First-principles data

HSE06 run on HRbS (space group P21/m), (010) slab, thickness t = 15.1 Å finished: surface energy per unit area = 0.18 J/m2